DFT results

Within PBEsol+DMFT, substitutional vanadium on the Mn site in MoMnInC in P-3m1 (substituted fraction x = 1/8) is found to have a max. long-lived d moment (PM state) of 2.333 Bohr magnetons and a max. d-shell μ_inst of 2.854 Bohr magnetons. Within PET-OMAD-S (machine-learned potential), the (101) surface of Y5RhPd4 in P4/mmm (6.8 Å film) is found to have a γ_surf of 1.35 J/m2. Cl substituting for S (site 2 of 5) in a sheet of ZrSn4S10 (1 in 20) was studied in r²SCAN (remark: doubtful), where its WF equals 5.49 eV. Within r2SCAN+rVV10, substitutional Pb on the Sc site in Sc6TeO12 in R-3 (substituted fraction x = 1/12) (remark: doubtful: the cell isn't fully relaxed) is found to have a total spin magnetic moment of the cell of 1 Bohr magnetons and a largest local spin magnetic moment μ_spin of 0.202 Bohr magnetons. Within GGA-PBEsol, the neutral H interstitial in InGa3P2As2 in P-4m2 (32-atom simulation cell, with respect to the elemental phases) is found to have a defect formation energy of 1.52 eV. CaMgHg2Al2 in C2/m was studied in r²SCAN, where its cell volume per atom equals 21.8 Å^3/atom. The (110) surface of MgAgSn in I4/mmm (6.8 Å film) was studied in HSE, where its WF equals 4.18 eV. The neutral H interstitial in MgIrZn2O6 in R3 (40-atom supercell) was studied in r2SCAN+rVV10+SOC, where its density of states within about 0.4 eV of the Fermi energy equals 0.421 states/eV per atom. TaNbW2 in P4/mmm was studied in r2SCAN+SOC, where its density of states within about 0.4 eV of the Fermi energy equals 0.749 states/eV per atom. Substitutional vanadium on the Nb site in Ti4Nb4Rh in I4/mmm (substituted fraction x = 1/12) was studied in r2SCAN+SOC, where its density of states within about 0.4 eV of the Fermi energy equals 1.294 states/eV per atom. Within r2SCAN+SOC, TaRu2Rh in P4/mmm is found to have a density of states within about 0.4 eV of the Fermi energy of 0.904 states/eV per atom. Within DFT-LDA, the K2CdO2 (010) surface in Pbcn (6.1 Å thick film) (remark: doubtful: the cells may differ in a second way, such as a distortion that only some of them made, so their differences needn't come from the stated change) is found to have an IP of 2.72 eV. Substitutional Cu on the Pd site in TaPd2 in Immm (substituted fraction x = 1/18) was studied in r²SCAN, where its substitutional energy equals 0.72 eV. Substitutional B on the Si site in thortveitite-type In2Si2O7 (substituted fraction x = 1/8) was studied in HSE, where its cell parameter a equals 6.585 angstrom, its cell length b equals 8.641 angstrom, its c-axis lattice parameter equals 4.680 angstrom, its ⟨d_NN⟩ (dopant site, 4-fold coordination) equals 1.483 angstrom and its volumetric strain based on volume per atom equals -1.355 %. W substituting for Ga in beta-GaSe in P63/mmc (1 in 16) was studied in DFT-LDA (remark: doubtful: the moment doesn't fit the electron count, so bands are partly filled on this k-mesh), where its total spin magnetic moment of the cell equals 0.778 Bohr magnetons and its largest local spin magnetic moment μ_spin equals 0.454 Bohr magnetons. A neutral Sb vacancy (4-fold site) in LaIrRhSb2 in P4/nmm (30-atom cell) was studied in r²SCAN, where its average displacement of first-nearest-neighbor atoms away from the defect site equals 0.028 angstrom and its maximum atomic displacement in the host lattice equals 0.123 angstrom.